Relaxed structures from a DFT study of interstitial He at the Si core of the basal 30° Shockley partial in SiC (P63mc)

They can include metastable forms and reference structures, such as a clean host or a free molecule. Learned potentials proposed many of the starting structures, and made any amorphous part.

The defect in the dipole's cell (C448HeSi448), relaxed in r2SCAN:
897
Lattice="19.1785 -20.1684 -0.681 18.2296 20.1684 0.7312 0 0 12.3107" pbc="T T T"
Si 11.868 0.265 0.047
Si 20.814 -2.199 0.133
C 15.395 -0.33 0.088
C 17.27 -17.957 0.192
Si 20.834 -17.333 0.195
C 20.887 -15.443 0.249
C 20.894 -5.353 0.24
Si 19.103 -4.728 0.229
Si 24.455 -4.718 0.237
C 19.049 -2.833 0.158
C 24.418 -2.797 0.164
Si 15.49 -2.219 0.194
Si 26.212 -2.127 0.182
C 15.553 -15.434 0.286
Si 19.113 -14.809 0.26
C 19.141 -12.914 0.291
C 24.502 -12.928 0.314
Si 15.585 -12.288 0.325
Si 20.925 -12.29 0.291
C 15.593 -10.403 0.325
C 20.932 -10.399 0.302
Si 17.369 -9.772 0.302
Si 22.714 -9.764 0.323
C 17.362 -7.879 0.284
C 22.705 -7.862 0.316
Si 15.582 -7.26 0.299
Si 20.918 -7.244 0.283
C 15.562 -5.375 0.272
C 26.291 -5.314 0.341
Si 13.781 -4.756 0.312
C 13.741 -2.863 0.276
Si 10.249 -2.318 0.337
C 13.806 -12.903 0.364
C 10.257 -10.39 0.427
C 26.288 -10.405 0.383
Si 12.037 -9.774 0.376
Si 28.072 -9.771 0.45
C 12.033 -7.892 0.357
Si 10.253 -7.285 0.418
Si 26.288 -7.216 0.385
C 10.249 -5.413 0.421
C 28.07 -7.861 0.476
Si 8.479 -4.785 0.496
Si 29.906 -4.699 0.539
C 8.486 -2.907 0.535
C 31.68 -5.352 0.595
C 29.945 -2.802 0.603
Si 8.666 0.247 0.592
C 3.22 -2.845 0.666
Si 4.998 -2.222 0.65
Si 31.757 -2.191 0.689
C 5.073 -0.328 0.748
C 31.882 -0.296 0.837
Si 3.324 0.312 0.777
Si 35.421 0.321 0.838
Si 30.145 0.347 0.911
C 3.425 2.202 0.873
Si 7.05 2.787 0.938
C 8.847 2.114 0.989
C 30.204 2.245 1.025
Si 33.74 2.846 0.962
C 7.09 4.684 0.996
Si 5.303 5.337 0.964
Si 7.112 7.859 1.04
Si 28.481 2.974 1.142
Si 10.698 5.296 1.122
Si 32.018 5.375 1.07
C 10.69 7.21 1.124
C 28.491 4.829 1.163
Si 26.71 5.422 1.241
C 26.708 7.299 1.232
Si 12.473 7.851 1.205
Si 28.488 7.905 1.173
C 12.466 9.751 1.215
Si 24.926 10.399 1.228
C 24.929 12.281 1.223
Si 12.475 12.921 1.247
C 24.998 2.253 1.316
C 12.498 4.683 1.258
C 23.182 4.754 1.322
Si 16.077 5.349 1.328
Si 21.404 5.373 1.343
C 16.053 7.245 1.283
C 21.384 7.265 1.309
Si 17.828 7.876 1.304
Si 23.154 7.897 1.284
C 17.818 9.765 1.292
C 23.15 9.777 1.266
Si 14.25 10.388 1.261
Si 19.597 10.399 1.292
C 14.256 12.289 1.281
C 19.604 12.292 1.299
Si 17.828 12.915 1.308
Si 23.159 12.908 1.27
C 17.854 14.804 1.339
C 23.174 14.791 1.3
Si 16.083 15.438 1.338
Si 21.41 15.431 1.337
Si 25.074 0.353 1.438
C 14.34 2.189 1.423
C 19.706 2.216 1.429
Si 12.524 2.785 1.354
Si 17.918 2.837 1.427
Si 23.223 2.866 1.372
C 17.866 4.726 1.359
C 16.133 17.333 1.4
Si 17.923 17.963 1.417
C 23.341 -0.294 1.528
Si 19.806 0.321 1.536
C 18.003 19.859 1.495
C 18.058 -0.321 1.575
Si 14.452 0.298 1.601
C 19.931 -17.96 1.72
Si 18.167 -17.329 1.739
C 16.393 -2.846 1.732
C 21.723 -2.822 1.696
Si 18.149 -2.21 1.686
Si 23.489 -2.176 1.691
C 12.662 -0.352 1.695
C 18.215 -15.439 1.793
Si 16.446 -14.805 1.824
Si 21.792 -14.816 1.797
C 21.819 -12.917 1.828
Si 18.252 -12.29 1.835
C 18.26 -10.401 1.84
Si 20.039 -9.768 1.838
C 14.694 -7.88 1.847
C 20.03 -7.871 1.824
Si 18.247 -7.252 1.816
C 18.225 -5.364 1.78
C 23.579 -5.334 1.817
Si 16.441 -4.739 1.793
Si 21.781 -4.719 1.774
He 25.395 -3.808 1.773
C 27.235 -2.713 1.826
Si 12.828 -2.234 1.808
C 16.471 -12.912 1.855
Si 12.924 -12.274 1.914
Si 23.606 -12.294 1.85
C 12.928 -10.397 1.906
C 23.61 -10.397 1.868
Si 14.702 -9.771 1.867
Si 25.394 -9.759 1.913
C 25.389 -7.847 1.917
Si 12.913 -7.266 1.883
Si 23.597 -7.229 1.86
C 12.894 -5.379 1.867
Si 11.113 -4.758 1.944
Si 27.237 -4.675 1.9
Si 9.364 -9.774 1.975
C 9.362 -7.898 1.962
Si 7.589 -7.276 2.022
Si 28.972 -7.234 2.033
C 7.598 -5.401 2.045
C 11.066 -2.832 1.951
C 29 -5.329 2.051
Si 5.838 -4.75 2.105
Si 7.664 -2.26 2.117
Si 29.06 -2.153 2.146
Si 32.585 -4.723 2.16
C 5.875 -2.857 2.163
C 32.634 -2.825 2.228
Si 2.348 -2.209 2.216
C 7.826 -0.368 2.195
Si 34.433 -2.201 2.267
C 2.419 -0.314 2.293
Si 0.667 0.318 2.316
Si 6.025 0.287 2.277
Si 27.639 0.552 2.349
C 34.522 -0.306 2.366
Si 32.764 0.33 2.403
C 6.125 2.174 2.445
Si 4.343 2.819 2.429
C 29.28 -0.287 2.456
C 32.846 2.22 2.496
C 4.394 4.712 2.487
Si 9.78 2.726 2.62
Si 31.093 2.863 2.566
C 9.791 4.645 2.625
C 31.126 4.752 2.615
Si 8.001 5.308 2.559
C 8.008 7.221 2.584
C 27.621 2.371 2.705
Si 29.371 5.42 2.695
C 29.377 7.297 2.704
Si 9.793 7.848 2.653
C 9.788 9.753 2.679
Si 11.572 10.389 2.745
Si 25.852 2.919 2.825
C 25.828 4.792 2.798
Si 13.395 5.328 2.799
Si 24.054 5.398 2.845
C 13.376 7.23 2.76
C 24.043 7.283 2.821
Si 15.155 7.865 2.81
Si 20.494 7.885 2.846
Si 25.818 7.904 2.777
C 15.145 9.758 2.806
C 20.486 9.77 2.829
C 25.815 9.778 2.759
Si 16.926 10.394 2.829
Si 22.262 10.403 2.809
C 11.575 12.295 2.772
C 16.933 12.29 2.842
C 22.268 12.291 2.811
Si 15.154 12.914 2.83
Si 20.496 12.915 2.839
C 11.607 2.135 2.896
C 22.356 2.232 2.931
C 15.191 4.713 2.868
C 20.527 4.737 2.894
Si 18.745 5.361 2.89
C 18.721 7.255 2.85
C 15.181 14.807 2.862
C 20.517 14.801 2.87
Si 18.75 15.435 2.888
C 18.795 17.329 2.946
C 26.057 -0.242 2.993
Si 22.444 0.338 3.049
C 17.038 2.206 2.976
Si 15.239 2.823 2.95
Si 20.576 2.848 2.953
C 15.403 -0.334 3.132
C 20.698 -0.31 3.094
Si 17.149 0.31 3.089
C 19.048 -2.833 3.24
Si 20.812 -2.198 3.215
C 17.27 -17.957 3.269
Si 20.836 -17.334 3.271
C 20.888 -15.443 3.326
Si 19.113 -14.809 3.337
C 15.562 -5.376 3.346
C 20.894 -5.353 3.322
Si 19.103 -4.728 3.308
C 13.742 -2.867 3.333
C 24.431 -2.772 3.298
Si 15.491 -2.222 3.259
Si 26.247 -2.107 3.299
Si 11.791 0.254 3.295
C 15.553 -15.434 3.363
C 13.807 -12.903 3.442
C 19.141 -12.914 3.368
C 24.499 -12.924 3.391
Si 15.585 -12.288 3.401
Si 20.925 -12.29 3.369
C 15.593 -10.403 3.4
C 20.932 -10.399 3.38
Si 17.369 -9.772 3.379
Si 22.714 -9.764 3.401
C 12.033 -7.892 3.434
C 17.362 -7.879 3.36
C 22.705 -7.863 3.395
Si 15.583 -7.261 3.376
Si 20.918 -7.244 3.362
C 26.286 -5.298 3.432
Si 13.782 -4.758 3.384
Si 24.458 -4.697 3.39
C 10.257 -10.389 3.505
C 26.288 -10.404 3.461
Si 12.037 -9.774 3.452
Si 28.071 -9.769 3.528
Si 10.253 -7.287 3.486
Si 26.285 -7.21 3.467
C 10.248 -5.416 3.492
C 28.068 -7.856 3.553
Si 8.476 -4.791 3.584
Si 29.903 -4.7 3.63
C 8.474 -2.917 3.646
Si 10.228 -2.317 3.598
C 31.678 -5.352 3.676
C 3.22 -2.844 3.737
C 29.941 -2.803 3.696
Si 4.999 -2.222 3.719
Si 31.751 -2.187 3.776
C 5.082 -0.327 3.792
Si 3.328 0.311 3.834
Si 8.593 0.262 3.841
C 31.863 -0.293 3.934
Si 35.423 0.321 3.916
C 3.427 2.201 3.948
Si 30.105 0.355 4.007
Si 7.036 2.802 4.023
Si 33.74 2.846 4.039
Si 5.299 5.342 4.043
C 8.812 2.138 4.085
C 30.206 2.243 4.11
C 7.082 4.694 4.075
Si 32.019 5.375 4.147
Si 7.111 7.86 4.117
C 10.217 -0.507 4.16
Si 28.475 2.929 4.229
C 28.487 4.804 4.245
Si 10.7 5.296 4.197
C 10.691 7.21 4.2
C 12.503 4.687 4.33
Si 26.712 5.416 4.319
C 26.71 7.296 4.309
Si 12.474 7.851 4.283
Si 28.487 7.907 4.251
C 12.466 9.751 4.294
C 23.15 9.777 4.343
Si 14.25 10.389 4.339
Si 24.927 10.4 4.305
C 24.929 12.282 4.3
Si 12.475 12.921 4.326
Si 23.159 12.909 4.345
C 24.997 2.264 4.39
Si 12.537 2.795 4.426
Si 23.223 2.868 4.448
C 17.864 4.725 4.437
C 23.182 4.756 4.4
Si 16.076 5.348 4.406
Si 21.404 5.374 4.42
C 16.052 7.244 4.361
C 21.384 7.266 4.387
Si 17.828 7.876 4.382
Si 23.154 7.897 4.361
C 17.818 9.765 4.37
Si 19.597 10.399 4.37
C 14.255 12.29 4.36
C 19.604 12.292 4.377
Si 17.828 12.914 4.386
C 17.854 14.804 4.417
C 23.174 14.792 4.373
Si 16.083 15.437 4.417
Si 21.41 15.431 4.412
Si 25.111 0.374 4.5
C 14.357 2.191 4.495
C 19.703 2.216 4.508
Si 17.915 2.835 4.506
C 16.134 17.333 4.478
Si 17.923 17.963 4.495
C 23.358 -0.278 4.593
Si 19.796 0.321 4.616
C 18.003 19.858 4.575
C 18.04 -0.32 4.656
Si 14.537 0.297 4.663
C 19.933 -17.961 4.798
Si 18.168 -17.33 4.817
C 16.382 -2.842 4.811
C 21.729 -2.817 4.775
Si 18.141 -2.209 4.765
Si 23.497 -2.159 4.777
C 12.847 -0.367 4.751
C 18.216 -15.44 4.871
Si 16.446 -14.805 4.902
Si 21.789 -14.812 4.876
C 16.47 -12.912 4.933
C 21.817 -12.914 4.906
Si 18.251 -12.29 4.912
Si 23.606 -12.295 4.929
C 18.259 -10.402 4.917
C 23.61 -10.398 4.947
Si 14.707 -9.777 4.945
Si 20.038 -9.769 4.916
C 14.705 -7.893 4.924
C 20.029 -7.872 4.902
Si 18.245 -7.252 4.894
Si 23.595 -7.237 4.94
C 12.927 -5.418 4.944
C 18.221 -5.364 4.858
C 23.573 -5.343 4.908
Si 16.435 -4.737 4.871
Si 21.777 -4.715 4.855
C 27.203 -2.73 4.906
Si 12.873 -2.261 4.881
Si 12.924 -12.273 4.991
C 12.929 -10.396 4.984
Si 25.394 -9.761 4.99
C 9.365 -7.89 5.04
C 25.388 -7.848 4.996
Si 12.93 -7.286 4.961
Si 11.153 -4.838 5.018
Si 27.19 -4.658 4.981
C 11.167 -3.009 5.02
Si 9.366 -9.77 5.053
Si 7.588 -7.278 5.101
Si 28.966 -7.226 5.111
C 7.59 -5.405 5.125
C 28.976 -5.322 5.13
Si 5.828 -4.756 5.183
Si 32.587 -4.724 5.238
C 5.843 -2.87 5.243
Si 7.601 -2.252 5.199
Si 29.026 -2.147 5.225
C 32.639 -2.828 5.304
Si 2.355 -2.209 5.293
Si 34.435 -2.201 5.343
C 7.614 -0.358 5.295
C 2.438 -0.314 5.37
C 34.528 -0.306 5.441
Si 0.675 0.317 5.393
Si 5.928 0.303 5.368
C 29.163 -0.261 5.517
Si 32.775 0.331 5.472
C 6.1 2.188 5.525
Si 4.333 2.831 5.51
C 32.849 2.221 5.574
Si 31.097 2.865 5.641
C 4.388 4.72 5.565
Si 8.002 5.309 5.636
Si 9.799 2.739 5.687
C 9.797 4.652 5.702
C 31.127 4.753 5.692
C 8.008 7.221 5.662
Si 9.793 7.848 5.73
C 27.591 2.373 5.779
Si 29.372 5.422 5.764
C 13.374 7.228 5.839
C 29.378 7.298 5.778
C 9.788 9.754 5.757
C 25.816 9.78 5.836
Si 11.57 10.391 5.823
C 11.57 12.299 5.849
C 10.244 -0.516 5.899
Si 25.837 2.93 5.9
C 15.189 4.712 5.948
C 25.822 4.799 5.878
Si 13.393 5.325 5.88
Si 24.051 5.402 5.923
C 18.721 7.255 5.927
C 24.042 7.286 5.899
Si 15.154 7.864 5.889
Si 20.494 7.885 5.924
Si 25.818 7.905 5.854
C 15.144 9.758 5.884
C 20.487 9.771 5.907
Si 16.926 10.393 5.906
Si 22.263 10.403 5.887
C 16.933 12.29 5.92
C 22.269 12.292 5.888
Si 15.154 12.914 5.908
Si 20.496 12.915 5.916
C 15.182 14.806 5.94
C 20.519 14.802 5.947
C 25.947 -0.284 6.047
C 11.638 2.154 5.956
C 22.358 2.235 6.009
Si 15.235 2.823 6.031
Si 20.577 2.849 6.031
C 20.528 4.737 5.971
Si 18.746 5.361 5.967
Si 18.751 15.436 5.965
C 18.799 17.331 6.023
Si 22.454 0.342 6.118
Si 27.59 0.554 6.141
C 17.035 2.206 6.058
C 15.394 -0.33 6.243
C 20.705 -0.309 6.168
Si 11.868 0.264 6.202
Si 17.144 0.312 6.187
C 17.27 -17.957 6.347
C 19.048 -2.833 6.316
C 24.43 -2.798 6.346
Si 15.49 -2.219 6.349
Si 20.813 -2.197 6.291
Si 20.834 -17.333 6.351
C 15.553 -15.434 6.441
C 20.887 -15.443 6.404
Si 19.113 -14.809 6.415
C 19.14 -12.914 6.446
Si 20.925 -12.291 6.447
C 17.361 -7.879 6.44
Si 20.917 -7.245 6.439
C 15.561 -5.375 6.427
C 20.893 -5.354 6.399
Si 19.102 -4.728 6.385
Si 24.472 -4.695 6.438
C 13.741 -2.863 6.431
Si 26.208 -2.136 6.356
C 13.806 -12.903 6.52
C 24.502 -12.928 6.469
Si 15.585 -12.288 6.48
C 15.592 -10.403 6.48
C 20.931 -10.4 6.458
C 26.288 -10.405 6.539
Si 12.037 -9.774 6.531
Si 17.369 -9.772 6.457
Si 22.713 -9.766 6.479
C 12.033 -7.892 6.512
C 22.704 -7.865 6.474
Si 15.582 -7.261 6.454
Si 26.284 -7.212 6.546
C 26.28 -5.299 6.513
Si 13.781 -4.756 6.467
Si 10.249 -2.318 6.492
C 10.257 -10.39 6.583
Si 28.071 -9.769 6.606
C 28.067 -7.856 6.632
Si 10.253 -7.285 6.573
C 10.249 -5.413 6.577
Si 8.479 -4.785 6.651
Si 29.897 -4.699 6.699
C 8.486 -2.907 6.691
Si 8.666 0.247 6.747
C 31.675 -5.351 6.752
C 3.22 -2.845 6.821
C 29.942 -2.801 6.76
Si 4.998 -2.222 6.805
Si 31.755 -2.191 6.846
C 5.073 -0.328 6.904
Si 3.325 0.312 6.932
C 31.881 -0.297 6.993
Si 35.422 0.321 6.993
C 3.425 2.202 7.029
Si 30.143 0.345 7.066
C 8.847 2.114 7.144
Si 7.05 2.787 7.093
Si 33.74 2.846 7.117
Si 5.303 5.337 7.119
C 30.203 2.243 7.181
C 7.09 4.684 7.151
Si 32.018 5.375 7.225
Si 7.112 7.859 7.195
Si 28.48 2.972 7.298
C 28.491 4.828 7.319
Si 10.698 5.296 7.277
C 10.69 7.211 7.279
Si 28.488 7.905 7.328
C 12.497 4.683 7.414
Si 26.71 5.422 7.396
C 16.053 7.245 7.439
C 26.709 7.299 7.387
Si 12.473 7.852 7.361
Si 23.154 7.897 7.44
C 12.465 9.753 7.371
C 17.819 9.765 7.448
C 23.15 9.777 7.421
Si 14.249 10.389 7.417
Si 19.597 10.399 7.447
Si 24.927 10.4 7.383
C 14.254 12.29 7.437
C 24.929 12.281 7.378
Si 12.473 12.922 7.403
Si 23.159 12.908 7.425
C 24.997 2.254 7.471
Si 12.524 2.785 7.51
Si 23.223 2.868 7.528
C 17.865 4.726 7.514
C 23.182 4.755 7.478
Si 16.077 5.349 7.483
Si 21.404 5.374 7.498
C 21.384 7.265 7.465
Si 17.828 7.876 7.46
C 19.604 12.292 7.455
Si 17.829 12.915 7.463
C 17.854 14.804 7.495
C 23.174 14.791 7.456
Si 16.083 15.438 7.494
Si 21.41 15.431 7.492
Si 25.072 0.354 7.592
C 14.34 2.189 7.578
C 19.705 2.217 7.584
Si 17.917 2.837 7.583
C 16.133 17.333 7.556
Si 17.923 17.963 7.572
C 18.057 -0.321 7.731
C 23.34 -0.295 7.683
Si 19.804 0.322 7.691
C 18.003 19.859 7.651
Si 18.147 -2.209 7.842
Si 23.499 -2.18 7.847
C 12.662 -0.352 7.85
Si 14.452 0.298 7.756
C 19.931 -17.96 7.876
Si 18.167 -17.329 7.894
C 18.215 -15.439 7.949
C 18.222 -5.365 7.935
Si 16.439 -4.739 7.948
Si 21.779 -4.717 7.93
C 16.392 -2.846 7.888
C 21.728 -2.822 7.851
Si 16.446 -14.805 7.979
Si 21.792 -14.816 7.953
C 16.471 -12.913 8.01
C 21.818 -12.917 7.984
Si 18.251 -12.29 7.99
Si 23.606 -12.296 8.005
C 18.259 -10.402 7.995
C 23.61 -10.399 8.023
Si 14.702 -9.771 8.022
Si 20.038 -9.769 7.993
C 14.694 -7.88 8.002
C 20.029 -7.873 7.979
Si 12.913 -7.266 8.039
Si 18.246 -7.253 7.971
Si 23.596 -7.233 8.015
C 12.894 -5.379 8.022
C 23.579 -5.336 7.973
C 27.207 -2.72 7.972
Si 12.828 -2.234 7.963
Si 12.924 -12.274 8.069
C 12.928 -10.397 8.062
Si 9.364 -9.774 8.13
Si 25.393 -9.762 8.068
C 9.362 -7.898 8.117
C 25.387 -7.85 8.073
Si 11.113 -4.758 8.099
Si 27.192 -4.654 8.057
C 11.066 -2.832 8.106
Si 7.589 -7.276 8.177
Si 28.966 -7.224 8.189
C 7.598 -5.401 8.2
C 28.977 -5.318 8.206
Si 5.838 -4.75 8.26
Si 32.584 -4.722 8.315
C 5.875 -2.856 8.319
Si 7.664 -2.26 8.272
Si 29.053 -2.159 8.3
C 32.634 -2.825 8.383
Si 2.348 -2.209 8.371
Si 34.433 -2.201 8.422
C 7.826 -0.368 8.351
C 2.419 -0.314 8.449
Si 6.025 0.286 8.432
C 34.522 -0.306 8.521
Si 0.667 0.318 8.472
Si 27.635 0.55 8.502
C 29.274 -0.292 8.611
Si 32.763 0.33 8.558
C 6.125 2.174 8.6
Si 4.343 2.819 8.585
C 4.394 4.712 8.643
C 32.846 2.22 8.651
Si 31.093 2.862 8.722
Si 8.001 5.308 8.714
C 8.008 7.22 8.739
Si 9.781 2.726 8.775
C 9.791 4.645 8.78
C 31.126 4.751 8.77
Si 29.371 5.42 8.85
Si 9.793 7.849 8.808
C 9.787 9.754 8.834
C 27.62 2.37 8.861
C 13.376 7.23 8.915
C 29.377 7.297 8.859
Si 25.818 7.904 8.933
C 25.815 9.778 8.914
Si 11.57 10.392 8.9
C 11.57 12.3 8.927
Si 25.852 2.919 8.98
C 15.191 4.713 9.023
C 20.527 4.737 9.049
C 25.828 4.792 8.953
Si 13.395 5.328 8.955
Si 18.745 5.361 9.045
Si 24.055 5.399 9.001
C 18.721 7.255 9.005
C 24.043 7.283 8.976
Si 15.155 7.865 8.966
Si 20.494 7.885 9.001
C 15.145 9.758 8.962
C 20.486 9.771 8.985
Si 16.926 10.394 8.984
Si 22.262 10.403 8.965
C 16.933 12.291 8.997
C 22.268 12.291 8.966
Si 15.154 12.915 8.986
Si 20.496 12.915 8.994
C 15.18 14.807 9.017
C 20.517 14.801 9.025
Si 18.75 15.435 9.043
C 26.054 -0.246 9.145
C 11.607 2.135 9.052
C 17.037 2.206 9.131
C 22.355 2.232 9.086
Si 15.239 2.824 9.106
Si 20.576 2.849 9.108
C 18.796 17.329 9.101
C 20.697 -0.31 9.248
Si 17.149 0.311 9.245
Si 22.443 0.338 9.202
C 15.403 -0.334 9.287
C 17.27 -17.957 9.424
Si 20.836 -17.334 9.427
C 19.047 -2.833 9.394
C 24.446 -2.787 9.416
Si 15.49 -2.222 9.414
Si 20.811 -2.198 9.368
Si 26.236 -2.117 9.434
C 15.553 -15.434 9.518
C 20.888 -15.443 9.482
Si 19.113 -14.81 9.492
C 19.14 -12.914 9.524
C 24.499 -12.925 9.547
Si 20.925 -12.291 9.524
C 20.931 -10.4 9.535
Si 17.369 -9.772 9.534
C 17.362 -7.879 9.516
C 22.702 -7.868 9.547
Si 15.582 -7.261 9.531
Si 20.916 -7.246 9.516
C 15.562 -5.376 9.502
C 20.891 -5.355 9.474
Si 13.782 -4.758 9.54
Si 19.101 -4.729 9.462
Si 24.478 -4.69 9.503
C 13.742 -2.867 9.488
Si 11.791 0.254 9.451
C 13.807 -12.903 9.597
Si 15.585 -12.288 9.556
C 15.592 -10.403 9.555
C 26.288 -10.406 9.616
Si 12.037 -9.774 9.607
Si 22.712 -9.768 9.555
C 12.033 -7.892 9.589
Si 10.253 -7.287 9.641
Si 26.285 -7.213 9.621
C 10.248 -5.416 9.647
C 26.282 -5.3 9.584
C 10.257 -10.388 9.661
Si 28.071 -9.769 9.683
C 28.067 -7.856 9.709
Si 8.476 -4.791 9.74
C 31.675 -5.351 9.829
Si 29.897 -4.7 9.78
C 8.474 -2.917 9.801
C 29.938 -2.803 9.848
Si 10.228 -2.317 9.753
C 3.22 -2.845 9.893
Si 4.999 -2.222 9.875
Si 31.75 -2.187 9.93
C 5.082 -0.327 9.947
Si 3.329 0.311 9.989
Si 8.593 0.262 9.996
C 31.861 -0.293 10.089
Si 35.423 0.321 10.071
C 3.427 2.201 10.103
Si 30.103 0.353 10.161
C 8.812 2.138 10.241
Si 7.036 2.802 10.178
Si 33.74 2.846 10.194
C 7.082 4.694 10.23
Si 5.299 5.342 10.198
C 10.218 -0.507 10.315
C 30.205 2.241 10.265
Si 32.019 5.376 10.302
Si 7.111 7.859 10.273
Si 28.475 2.929 10.384
C 28.487 4.804 10.4
Si 10.7 5.296 10.352
C 10.691 7.21 10.355
Si 12.473 7.851 10.438
Si 28.487 7.908 10.406
C 12.466 9.752 10.448
C 24.998 2.263 10.545
C 12.503 4.687 10.485
Si 26.712 5.416 10.474
C 16.052 7.244 10.517
C 21.384 7.266 10.542
C 26.71 7.296 10.465
Si 17.828 7.876 10.537
Si 23.154 7.897 10.517
C 17.818 9.765 10.525
C 23.15 9.777 10.498
Si 14.249 10.389 10.494
Si 19.597 10.399 10.525
Si 24.927 10.4 10.46
C 14.254 12.29 10.514
C 19.604 12.292 10.533
C 24.929 12.282 10.455
Si 12.474 12.922 10.48
Si 17.829 12.914 10.541
Si 23.159 12.909 10.5
C 23.174 14.792 10.529
Si 12.537 2.795 10.581
Si 23.223 2.867 10.602
C 17.864 4.725 10.592
C 23.182 4.755 10.555
Si 16.076 5.348 10.561
Si 21.404 5.374 10.575
C 17.854 14.804 10.572
Si 16.083 15.438 10.571
Si 21.41 15.431 10.567
C 16.134 17.333 10.633
C 23.36 -0.285 10.74
Si 25.111 0.372 10.651
C 14.357 2.191 10.65
C 19.703 2.216 10.663
Si 17.915 2.835 10.661
Si 17.923 17.963 10.65
C 18.003 19.859 10.73
C 18.04 -0.32 10.811
Si 14.536 0.297 10.818
Si 19.796 0.32 10.77
C 21.729 -2.82 10.923
Si 18.141 -2.209 10.92
Si 23.499 -2.168 10.911
C 12.847 -0.367 10.906
C 19.933 -17.961 10.953
Si 18.168 -17.33 10.972
C 18.216 -15.44 11.027
Si 21.789 -14.812 11.031
Si 18.245 -7.253 11.049
C 18.221 -5.364 11.013
C 23.57 -5.347 11.029
Si 16.435 -4.737 11.026
Si 21.776 -4.717 11.002
C 16.381 -2.842 10.966
C 27.201 -2.732 11.047
Si 12.873 -2.261 11.037
Si 16.446 -14.805 11.057
C 16.47 -12.912 11.088
C 21.817 -12.915 11.062
Si 12.924 -12.273 11.146
Si 18.251 -12.29 11.068
Si 23.606 -12.295 11.084
C 12.929 -10.396 11.139
C 18.259 -10.402 11.073
C 23.609 -10.399 11.102
Si 14.707 -9.777 11.1
Si 20.038 -9.769 11.071
Si 25.393 -9.763 11.145
C 14.705 -7.893 11.08
C 20.028 -7.873 11.057
C 25.387 -7.852 11.148
Si 12.93 -7.286 11.116
Si 23.594 -7.24 11.086
C 12.927 -5.418 11.1
Si 27.192 -4.664 11.131
Si 9.366 -9.77 11.208
C 9.365 -7.89 11.196
Si 11.154 -4.838 11.173
C 11.167 -3.009 11.176
Si 7.588 -7.278 11.256
Si 28.968 -7.227 11.266
C 7.59 -5.405 11.281
C 28.98 -5.322 11.283
Si 5.828 -4.756 11.339
Si 32.587 -4.724 11.39
C 5.843 -2.87 11.398
Si 7.601 -2.252 11.354
Si 2.355 -2.209 11.449
Si 29.025 -2.148 11.378
C 32.64 -2.828 11.458
Si 34.435 -2.201 11.498
C 7.614 -0.358 11.451
C 2.438 -0.314 11.525
Si 0.675 0.317 11.549
Si 5.928 0.303 11.524
C 34.528 -0.306 11.596
Si 32.775 0.331 11.626
C 29.163 -0.262 11.672
C 6.101 2.188 11.68
C 32.849 2.221 11.728
Si 4.333 2.831 11.665
C 4.388 4.72 11.721
Si 9.799 2.739 11.842
Si 31.097 2.865 11.795
C 31.127 4.753 11.846
Si 8.002 5.309 11.791
C 8.008 7.221 11.817
C 27.592 2.374 11.934
C 9.797 4.652 11.857
Si 29.372 5.422 11.919
C 29.378 7.298 11.933
Si 9.793 7.847 11.885
C 9.788 9.753 11.911
C 25.822 4.799 12.033
Si 13.393 5.325 12.036
C 13.374 7.228 11.994
Si 15.154 7.864 12.044
Si 25.818 7.905 12.009
C 15.144 9.758 12.039
C 25.816 9.78 11.991
Si 11.57 10.391 11.978
Si 22.263 10.403 12.042
C 11.572 12.298 12.004
C 22.269 12.292 12.044
C 10.244 -0.516 12.055
C 11.638 2.154 12.111
Si 25.837 2.929 12.055
C 15.189 4.712 12.104
C 20.528 4.736 12.126
Si 18.746 5.361 12.123
Si 24.051 5.401 12.078
C 18.722 7.255 12.083
C 24.042 7.285 12.054
Si 20.494 7.885 12.079
C 20.487 9.771 12.063
Si 16.926 10.393 12.062
C 16.933 12.29 12.075
Si 15.155 12.914 12.063
Si 20.496 12.915 12.072
C 15.182 14.806 12.094
C 20.519 14.802 12.103
Si 18.751 15.436 12.121
C 25.947 -0.279 12.199
C 17.035 2.206 12.213
C 22.36 2.231 12.163
Si 15.235 2.822 12.186
Si 20.578 2.848 12.185
C 18.799 17.331 12.179
C 20.706 -0.311 12.321
Si 17.145 0.311 12.343
Si 22.456 0.337 12.269
Si 27.591 0.556 12.298
